First-principles data

DFT-r2SCAN predicts that In_i near the a-HfO2/a-In3GaZn2O8 interface (1.0 Å into the amorphous HfO2 from interface 1, bonded to 4 O at charge +3, bonded to 1 In + 3 O at charge +1) (remark: one site in one model; includes a wider rearrangement of the stack; not converged with the cell's size; the same calculation in HSE06 missed its lab check) has a transition level above valence band of amorphous In3GaZn2O8 (+3/+1) of 0.80 eV.
DFT-HSE06 predicts that Al_In near the a-Al2O3/a-In3GaZn2O8 interface (2.3 Å into the amorphous In3GaZn2O8 from interface 1, at a site bonded to 5 O) (remark: one site in one model; a metastable level; involves a charge at which the stack's own anions bond to each other; this method missed its lab check) has a transition level above valence band of amorphous In3GaZn2O8 (+2/+1) of 1.16 eV, a transition level below conduction band of amorphous In3GaZn2O8 (+2/+1) of 1.11 eV, a transition level above valence band of amorphous Al2O3 (+2/+1) of 1.00 eV and a transition level below conduction band of amorphous Al2O3 (+2/+1) of 4.44 eV.